We ran r2SCAN+U on trigonal LiCr(SeO3)2 (P3) and found that its max. atomic moment is 2.43 μ_B, its magnetization is 0.00 T and its energy advantage of parallel spin alignment over the best alternative arrangement is -4.1 meV per magnetic atom.
When YZrN2 (P63/mmc) is calculated with r2SCAN+rVV10, the second-highest principal plasma energy divided by the highest is 1, the fraction of incident solar radiation absorbed by a flat surface is 61 %, the visible light transmittance of a film 10 nm thick is 51 %, the −ε1/ε2 at 1064 nm is 1.27, the R at 1064 nm is 55 % and the polarization contrast in reflectance at 1064 nm is 58 points.
When trigonal Zr3Te2I6 (P-3m1) is calculated with r2SCAN+rVV10, the ΔEf is -1.07 eV/atom.
When the (011) surface of Pt3Ge2Te (Pnma) is calculated with r2SCAN+rVV10, the work function φ is 4.81 eV.
When the (111) facet of cubic Ba6Sn2NH (Fm-3m) is calculated with r2SCAN meta-GGA, the ionisation energy is 2.46 eV.
When monoclinic BeGaHfN3 (Cc) is calculated with r2SCAN meta-GGA, the K0 is 163 GPa.
We ran Meep, on r2SCAN on cubic InTaO3 (Fd-3m) and found that its polarization extinction ratio (PER) of the wire grid at 248 nm is 32.7 dB and its wire grid polarizer transmission (248 nm) is 45 %.
When orthorhombic CuTa2O6 (Immm) is calculated with r2SCAN+U, the ρ is 8.13 g/cm3 and the energy relative to the most stable decomposition products is 18 meV atom⁻¹.
We ran r2SCAN meta-GGA on the (100) facet of monoclinic LuTiTaO6 (P2_1/c) and found that its γ_surf is 1.29 J m⁻².
When the (013) facet of orthorhombic PtTe8 (Fmmm) is calculated with r2SCAN+rVV10, the γ_surf is 0.27 J m⁻².
We ran r2SCAN+U on monoclinic Cu2Ta3NbO11 (Cc) and found that its shear modulus G is 61 GPa and its Young's modulus is 164 GPa.
When tetragonal KMgBi (P4/nmm) (temperature: 900, bands: hse06, carriers: holes, doping: 19) is calculated with r2SCAN's bands fitted to HSE06's (with spin-orbit coupling), the HSE06 band gap of the underlying bands, including spin–orbit coupling is 0.46 eV.
We ran Boltzmann equation in the hybrid HSE06 on monoclinic YCu2O4 (C2/c) (remark: without scattering by spins) and found that its anisotropy factor κ_lat(max)/κ_lat(min) at T = 300 K from the BTE with the HSE06 hybrid functional is 1.17, its smallest eigenvalue of κ_lat (HSE06, phonon BTE, T = 300 K) is 15.12 W m⁻¹ K⁻¹ and its average lattice thermal conductivity at 300 K (HSE06) is 16.8 W m⁻¹ K⁻¹.
When tetragonal TiSnO4 (I-4m2) (temperature: 300) is calculated with HSE06 hybrid DFT, the κL along c at 300 K (HSE06, phonon BTE) is 5.32 W m⁻¹ K⁻¹.
We ran r2SCAN meta-GGA on cubic NiRh3Be16Al4 (P-43m) and found that its ρ is 4.59 g/cm3, its energy relative to the most stable decomposition products is 10 meV atom⁻¹, its atomization energy per atom is 4.51 eV/atom and its Fermi-level density of states is 0.19 per eV per atom.
We ran r2SCAN meta-GGA on orthorhombic Fe3As (Cmcm) and found that its shear modulus G is 48 GPa and its Young's modulus is 127 GPa.
When Ag4Au3Cd4 (Immm) is calculated with r2SCAN meta-GGA, the shear modulus G is 21 GPa and the Young's modulus is 59 GPa.
When orthorhombic ZnGa2SiSb4 (Pmn2_1) is calculated with HSE06+D3, the mean atomic volume is 26.9 Å^3/atom.
We ran r2SCAN meta-GGA on monoclinic NaCuAl2Te4 (C2/m) and found that its total magnetic moment per atom is 0.00 μ_B/atom.
When rhombohedral TlPb6BiNiSi6O21 (R-3) is calculated with r2SCAN meta-GGA (remark: the magnetic order is undecided), the total magnetic moment per atom is 0.06 μ_B/atom.
We ran r2SCAN meta-GGA on hexagonal Y4Be4Al3Si (P-6m2) and found that its total magnetic moment per atom is 0.00 μ_B/atom.
We ran r2SCAN meta-GGA on orthorhombic SrSn4 (Cmcm) and found that its ΔEf is -0.29 eV/atom.
When MoO2Cl2 (C2/m) is calculated with r2SCAN with independent particles and HSE06's gap, at 589 nm, the Δn at 589 nm (for hν < direct Eg) is 0.355 and the refractive index n at 589 nm (below the direct band gap) is 2.26.
When orthorhombic BPH4 (Pmma) is calculated with r2SCAN+rVV10, the mean atomic volume is 10.0 Å^3/atom.
We ran r2SCAN meta-GGA on orthorhombic Pb2Ru2O7 (Ima2) and found that its ΔEf is -1.20 eV/atom.
When cubic Co3Ga3O8 (P4_332) is calculated with r2SCAN meta-GGA, the ΔEf is -1.72 eV/atom.
We ran r2SCAN+U on monoclinic NaCa2GdFe4Ti8O24 (Pm) (remark: the magnetic order is undecided) and found that its total magnetic moment per atom is 0.17 μ_B/atom.
We ran r2SCAN+rVV10 on trigonal NiPtS2Br2 (P-3m1) (remark: without scattering by spins) and found that its a-axis lattice thermal conductivity at 300 K (r2SCAN, phonon BTE) is 44.03 W m⁻¹ K⁻¹, its b-axis κl at T = 300 K obtained by solving the BTE with the r²SCAN functional is 44.03 W m⁻¹ K⁻¹, its lattice thermal conductivity along [001] at 300 K obtained by solving the BTE with r2SCAN force constants is 0.49 W m⁻¹ K⁻¹, its κL (avg., isotopically pure, 300 K, r2SCAN-BTE) is 30.31 W m⁻¹ K⁻¹ and its highest directional κL at 300 K (r2SCAN+vdW) is 44.0 W m⁻¹ K⁻¹.
When tetragonal Cs2PbGe (P-42c) is calculated with r2SCAN meta-GGA, the a-axis lattice thermal conductivity at 300 K (r2SCAN, phonon BTE) is 0.18 W m⁻¹ K⁻¹, the b-axis κl at T = 300 K obtained by solving the BTE with the r²SCAN functional is 0.18 W m⁻¹ K⁻¹, the lattice thermal conductivity along [001] at 300 K obtained by solving the BTE with r2SCAN force constants is 0.20 W m⁻¹ K⁻¹, the phonon MFP at 50% of cumulative κL at 300 K from the Boltzmann transport equation with r2SCAN is 19.3 nm, the κL (avg., isotopically pure, 300 K, r2SCAN-BTE) is 0.19 W m⁻¹ K⁻¹ and the proportion of heat-carrying phonon scattering due to four-phonon interactions in an r2SCAN BTE calculation at 300 K is 8.8 %.
We ran r2SCAN meta-GGA on RbKBi2O6 (Fm-3m) and found that its mean atomic volume is 15.1 Å^3/atom.
We ran r2SCAN+rVV10 on wurtzite AlSb (P63mc) (temperature: 300) and found that its lattice thermal conductivity along the most conductive direction at 300 K (BTE, r2SCAN) is 46.12 W m⁻¹ K⁻¹, its κL (avg., isotopically pure, 300 K, r2SCAN-BTE) is 47.07 W m⁻¹ K⁻¹, its proportion of heat-carrying phonon scattering due to four-phonon interactions in an r2SCAN BTE calculation at 300 K is 22.3 %, its phonon MFP at 50% of cumulative κL at 300 K from the Boltzmann transport equation with r2SCAN is 269.1 nm, its a-axis lattice thermal conductivity at 300 K (r2SCAN, phonon BTE) is 46.12 W m⁻¹ K⁻¹ and its b-axis κl at T = 300 K obtained by solving the BTE with the r²SCAN functional is 46.12 W m⁻¹ K⁻¹. Experimentally, AlSb (zincblende, F-43m) has a thermal conductivity of 0.56 W/(cm K) (300 K).
When monoclinic Ba3Al2ThO8 (P2_1) is calculated with r2SCAN meta-GGA, the total magnetic moment per atom is 0.00 μ_B/atom.